First-principles data

Q: What does PBEsol ΔSCF on r2SCAN+rVV10 geometries give for a surface Ti atom (bonded to 5 O, and to O of the adsorbate; 2.6 Å below the adsorbate-free surface's top heavy atom) beside intact adsorbed MeOH on chlorinated rutile TiO2(110), with 2.6 terminal Cl and 2.6 bridging Cl per nm² (coverage 0.87 × 10¹⁴ cm⁻²) (remark: its lab check passed, but had no case like this; the substrate's Ti line converged slowly; less sure, as electrons probably drifted into a level that the hole pulls down; less sure for a transition metal in a compound)?
A: The Ti 2p3/2 relative binding energy (substrate line set to zero) is 0.11 eV.

Q: What does r2SCAN ΔSCF on r2SCAN+rVV10 geometries give for a surface Ti atom (bonded to 8 Si, and to S of the adsorbate; 0.1 Å below the adsorbate-free surface's top heavy atom) beside reacted SF4 (split into S (on Si and Ti), 3 × F (on Ti) and F (on Si and Ti)) on bare C54-phase TiSi2(001) (coverage 0.64 × 10¹⁴ cm⁻²) (remark: its lab check passed, but had no case like this; the thin slab distorts; the surface is metastable, as it has a lower form; other products may be lower)?
A: The Ti 2p3/2 relative binding energy (substrate line set to zero) is 0.44 eV, the initial-state term of ΔEB(Ti 2p3/2) relative to the substrate line is 0.74 eV and the Ti 2p3/2 final-state shift vs. the substrate line is -0.30 eV.